Ge2 Ir1 Ni3 Si2 [I4mm, tetragonal], (100)-oriented surface, 11.6 Å film
functional: PBE
DOS within ~0.2 eV of E_F: 0.406 states/eV per atom

Mo1 N2 Ti1 [P-6m2, hexagonal], (11-20)-oriented surface, 5.7 Å film
functional: LDA
DOS within ~0.2 eV of E_F: 0.893 states/eV per atom